Q: What does r²SCAN give for a (110)-oriented surface of half-Heusler CoZrSb (no spin)?
A: The E_surf is 1.9 J m-2.